## CrPt2CoO4 in No. 12, +1.5% (001) biaxial strain, out-of-plane dimension fixed
DFT (PBEsol) results
remark: doubtful
net spin moment: 0.4 μB/atom

## CoNi2Cu2 in No. 160, -1.5% isotropic strain within the (0001) plane
DFT (PBEsol) results
net spin moment: 0.4 μB/atom

## CuIn2O4 in No. 227
DFT (PBE) results
net spin moment: 0.1 μB/atom

## V4AlSe8 in No. 216, lattice fixed to that of V4AlS8
DFT (PBE) results
net spin moment: 0.4 μB/atom